Calculated properties

With PBE bands corrected to HSE06 with PBE electron-phonon scattering, in an energy-diffusion equation, we obtain for a 9 µm thick 3C-BN layer doped at 2 × 10¹⁵ cm⁻³ a field at which electrons ionise 10⁴ times per cm of 7.37 MV/cm. Calculations on a 20 µm thick 3C-AlGa₃N₄ layer doped at 2 × 10¹⁵ cm⁻³ with PBE bands corrected to HSE06 with PBE electron-phonon scattering, in an energy-diffusion equation yield a field at which electrons ionise 10⁴ times per cm of 3.56 MV/cm. With PBE bands corrected to HSE06 with PBE electron-phonon scattering, in an energy-diffusion equation, we obtain for 40 µm of 3C-AlGaN2, doped to 2e15 cm⁻³ a field at which electrons ionise 10⁴ times per cm of 3.75 MV/cm. With PBE bands corrected to HSE06 with PBE electron-phonon scattering, in an energy-diffusion equation, we obtain for a 2H-BP drift region with a thickness of 9 µm and a doping level of 2 × 10¹⁵ cm⁻³ a field at which electrons ionise 10⁴ times per cm of 1.14 MV/cm. Calculations on a 2H-GaN drift region with a thickness of 25 µm and a doping level of 2 × 10¹⁵ cm⁻³ with PBE bands corrected to HSE06 with PBE electron-phonon scattering, in an energy-diffusion equation yield a field at which electrons ionise 10⁴ times per cm of 3.66 MV/cm. With PBE bands corrected to HSE06 with PBE electron-phonon scattering, in an energy-diffusion equation, we obtain for 20 µm of 3C-C, doped to 4e15 cm⁻³ a field at which electrons ionise 10⁴ times per cm of 5.22 MV/cm.